Calculated properties

## monoclinic PtCoSi2(001) surface (#4), 4.7 Å slab
PBEsol results
WF: 4.98 eV